First-principles data

Compound	Space group	System	Functional	Remark	Result
Cs2BaSrTe2F2	P4mm	-	vdW-DF3-opt2	-	volume 32.1 Å³ per atom
monoclinic ZnWO4	-	substitutional As impurity at the W site, 1 in 4	r2SCAN+rVV10	-	substitution energy 6.27 eV
InTeS	Cmcm	(100) slab, 7.8 Å film	HSE06	-	work function 5.24 eV
InAl3As3Sb	Cm	(010) slab, 10.4 Å film	HSE06	-	computed band gap 1.38 eV
Ag4CuIn3	P3m1	(11-20) slab, 7.7 Å film	PBEsol	-	surface energy 0.66 J/m²
Fe13Ge3	Pm-3m	substitutional Au impurity at the Fe site (site 2 of 4), 1 in 26	SevenNet-0 (machine-learned potential)	-	substitution energy 0.87 eV
InAl3P4	P-4m2	neutral P interstitial, 64-atom cell, from the pure elements	PBEsol	-	defect formation energy 2.98 eV
In5S7	C2/m	-	r2SCAN	-	lattice constant a 12.73 Å; lattice constant b 3.790 Å; lattice constant c 11.47 Å; density 4.838 g/cm³; mean distance to the nearest neighbour 2.590 Å; β of the conventional cell 97.68 °
Ti6NO2	P-31m	-	MACE-MPA-0 (machine-learned potential)	-	energy of formation -1.71 eV per atom
NiNb2S6	C2/m	neutral Nb vacancy, 27-atom cell	r2SCAN+rVV10	-	mean outward shift of the defect site's first shell of neighbours -0.124 Å; largest shift of a host atom 1.532 Å
MgPbSnSe3	P3m1	(11-20) slab, 4.1 Å film	WC	-	electron affinity 3.27 eV
Ag2CdSiS2Se2	Fmm2	(110) slab, 11.3 Å film	optPBE-vdW	doubtful: it includes the strain energy of another functional's geometry	surface energy 0.64 J/m²
KNa2Sb	-	(110) film, about 8 Å thick, with Ag for the outermost Na	HSE06	-	computed band gap 0.00 eV
CaAl2O4	P2_1/m	substitutional Sn impurity at the Al site (site 1 of 2), 1 in 8	EV93	-	net spin moment of the cell 0.997 μB; largest spin moment on one atom 0.327 μB
Cr2Fe	Fmmm	-	SevenNet-0 (machine-learned potential)	-	shear modulus (Hill average) 47.56 GPa; Young's modulus (Hill average) 130.9 GPa; Poisson's ratio (Hill average) 0.377; longitudinal speed of sound in a polycrystal 5.577 km/s; transverse speed of sound in a polycrystal 2.480 km/s; elastic Debye temperature 369.8 K
TaMn	Pm-3m	(110) slab, 10.7 Å film	HSE06	-	computed band gap 0.00 eV